DFT results

According to PBEsol on r²SCAN+rVV10 geometries, a Wulff-shaped particle of tetragonal (P42/nmc) ZrO2 (bare, from bulk and surface energies alone) (remark: the same calculation in r2SCAN+rVV10 missed its lab check; rough under about 2 nm) has an equivalent sphere diameter below which it is more stable than the monoclinic (P21/c) phase (at that phase's density) of 0.63 nm.

At the r²SCAN on r²SCAN+rVV10 geometries level, a Wulff-shaped particle of cubic (Fm-3m) HfO2 (bare, from bulk and surface energies alone) (remark: the same calculation in r2SCAN+rVV10 missed its lab check; rests on films that keep their phase only while their symmetry is held; rough under about 2 nm) shows an equivalent sphere diameter below which it is more stable than the monoclinic (P21/c) phase (at that phase's density) of 1.9 nm.